DFT results

Formula	System	Functional	Remark	Result
Si(100)-2×1 fully covered by H–Si–Si–NH$_2$ dimers with the same orientation along the row	reaction NH2* + aniline → NHPh* + NH3, 1.18 nm² supercell	optB88-vdW//r2SCAN+rVV10	r2SCAN+rVV10 missed its lab check on barriers	activation barrier from the adsorbed state 1.46 eV; saddle-point energy relative to the isolated reactants 0.70 eV
amorphous SiO$_2$ surface with an OH density of 4.1 nm⁻²	reaction OH* + Si(nBu)(OH)3 → C4H11O3Si* + H2O (Si(nBu)(OH)3 = butyltrihydroxysilane), 1.45 nm² supercell	HSE06-D3(BJ)//r2SCAN+rVV10	r2SCAN+rVV10 missed its lab check on barriers; one patch of a glass that a learned potential made; the adsorbed and transition states count from slightly different forms of the surface; the reference surface relaxed to a lower form; the slab has a lower form	activation barrier from the adsorbed state 1.51 eV
H-covered Ge(111)	reaction SiH4(g) + H* → SiH3* + H2(g) (exchange with a surface group; the molecule's Si atom gives one of its own H atoms to the leaving group, and takes the surface's) at a surface Ge atom, 1.25 nm² cell	ωB97M-V//r2SCAN+rVV10	not checked against measurements	activation energy from the adsorbed state 2.52 eV; energy of the transition state above the separated reactants 2.34 eV; E$_b$,rev referenced to the adsorbed products 2.63 eV; overall reaction barrier, maximum energy rise from any state to a subsequent state, including product desorption 2.52 eV
β-Si$_3$N$_4$ (0001) surface with NH$_2$ and NH densities of 6.0 and 6.0 nm⁻², respectively	reaction N-SiH(NMe2)2* + NH3 → N-SiH(NH2)(NMe2)* + HNMe2 (co-reactant's ligand exchange; following N-H* + SiH(NMe2)3 → N-SiH(NMe2)2* + HNMe2; the grafted Si is bonded to one NH of the surface), 1.50 nm² surface cell	ωB97M-V//r2SCAN+rVV10	r2SCAN+rVV10 missed its lab check on barriers	activation energy from the adsorbed state 1.82 eV; energy of the transition state above the separated reactants 1.44 eV; E$_b$,rev referenced to the adsorbed products 1.62 eV
H-terminated Si$_{0.5}$Ge$_{0.5}$(100)-(2×1) surface with one H per dimer atom	etch step (*Ge)Ge(OH)3 + H2O(g) → *GeH + Ge(OH)4(g) (H2O breaking the last Ge-Ge back bond; once the site has reacted with 2 H2O), 1.22 nm² surface cell	rev-vdW-DF2//r2SCAN+rVV10	r2SCAN+rVV10 missed its lab check on barriers; one random arrangement of the alloy	activation energy from the adsorbed state 1.60 eV; ΔE$_{TS}$ (relative to the separated reactants) 1.16 eV; reverse barrier height referenced to the adsorbed products 1.28 eV
amorphous Al$_2$O$_3$ surface with an OH density of 7.2 nm⁻²	reaction SiMe3(NMe2) → SiMe3* + NMe2* (SiMe3(NMe2) = (dimethylamino)trimethylsilane), 1.11 nm² supercell	optB88-vdW//r2SCAN+rVV10	r2SCAN+rVV10 missed its lab check on barriers; one patch of a glass that a learned potential made; the slab has a lower form	activation barrier from the adsorbed state 1.31 eV; saddle-point energy relative to the isolated reactants 0.04 eV
bare amorphous HfO2	etch step *OH + *OH → *O + H2O(g) (H2O forming from OH and a neighbouring OH; once the site has reacted with 2 HBr), 1.19 nm² cell	ωB97M-V//r2SCAN+rVV10	not checked against measurements; one patch of a glass that a learned potential made; the initial surface may have a lower form	E$_{act}$ 1.47 eV; reverse barrier height referenced to the adsorbed products 0.84 eV; overall activation energy with desorption included, taken as the largest climb from any state to a later one 1.78 eV